Computed values

formula  case  functional  remark  avg. cation Bader charge, cation layer no. 13 from positive polar face [e]  avg. cation Bader charge, cation layer no. 14 from positive polar face [e]  avg. cation Bader charge, cation layer no. 15 from positive polar face [e]  avg. cation Bader charge, cation layer no. 16 from positive polar face [e]
free-standing (101) slab of polar orthorhombic (Pca21) ZrO2 with 16 cation layers  bare slab, polar direction along c, face labels follow the polarization of the bulk-truncated structure  r2SCAN+rVV10  not checked against measurements; the film left that phase as it relaxed, and what it became depends on the search  2.68  2.68  2.65  2.60